Computed values

Within r²SCAN+rVV10, OsSi2 in Cmce is found to have a shear modulus μ of 137 GPa and a Young's modulus E of 341 GPa.